DFT results

According to HSE06, the P_{S} defect (site 1 of 2) in Ge3S2Se (space group No. 11) (12.5% P) has a calculated largest spacing between adjacent energy levels near the Fermi level of 0.534 eV and a calculated highest occupied to lowest unoccupied eigenvalue gap of 0.000 eV.
At the PBEsol level, an Au2La3Si4(001) slab (space group No. 12) (8.3 Å film) shows a surface energy σ of 1.20 J/m^2.